Calculations on CoZn (P-6m2) with PBEsol yield an a of 2.558 Å, a cell length c of 4.101 Å, a crystal density of 8.884 g/cm3, a nearest-neighbor distance averaged over all atoms of 2.527 Å, a shortest center-to-vertex distance in the Co coordination polyhedron of 2.527 Å and a d_max from Co to its first coordination shell of 2.558 Å. In experiments on unstrained WO3 (P21/c), the smallest direct gap is 3.5 eV (direct optical gap, photoelectrochemical). Calculations on WO3 (P4/nmm) (+1.5% biaxial strain in the (001) plane) with GW (G0W0@PBE) yield a computed minimum direct energy gap of 1.024 eV. With PBEsol, we obtain for CuTiO2 (copper titanium oxide) (R-3m, #166) a D(E) averaged from about 0.2 eV below to about 0.2 eV above EF of 0.561 states/eV per atom and an average vF of 3.044 10⁵ m/s. With MACE-MPA-0 (machine-learned potential), we obtain for ordered Ca0.5Sr0.5TaO3 (P4/mmm, #123) a volume of 13.2 A^3/atom. Calculations on ordered In0.5Ga0.5Se (R3m, #160) (+1.2% uniaxial strain along [11-20]) with PBE+D3(BJ) yield an average transverse strain of -0.313 %. With MACE-MPA-0 (machine-learned potential), we obtain for LiBTe2 (R3m, #160) a lowest optical-branch frequency at the BZ center (negative for an imaginary mode) of 45.47 cm^-1. Calculations on Al2InN3 (aluminum indium nitride) (P-3m1, #164) (-2% biaxial strain in the (0001) plane) with PBE yield an energy difference ΔE with respect to the unstrained lattice of 14.34 meV atom⁻¹ and a ⟨σ∥⟩ (tension positive) of -11.77 GPa. Calculations on Sr2TiNbO6 (strontium titanium niobium oxide) (P4/mmm, #123) (+1.5% biaxial strain in the (001) plane) with MACE-MPA-0 (machine-learned potential) yield an energy difference ΔE with respect to the unstrained lattice of 6.025 meV atom⁻¹ and a ⟨σ∥⟩ (tension positive) of 4.808 GPa.